| Formula | Case | Theory | Remark | Initial-state In 1s binding-energy shift (relative to its element's mean in the defect-free film) [eV] | Initial-state In 1s binding-energy shift (relative to the same atom without the defect) [eV] |
|---|---|---|---|---|---|
| amorphous InGaZnO4 with a low mass density of 5.24 g cm⁻³ | In atom (bonded to 6 O; to 5 O without the defect; 3.42 Å from the defect) at an O vacancy holding two H (charge 0; as two H on metals; the missing O was bonded to 2 In and 2 Zn; nearest metals In at 1.9 Å, In at 2.2 Å, Zn at 2.3 Å, Zn at 2.3 Å and Ga at 3.4 Å) | r2SCAN | not checked against measurements; a learned potential made the glass; with the core hole its sign may differ | -0.01 | 0.10 |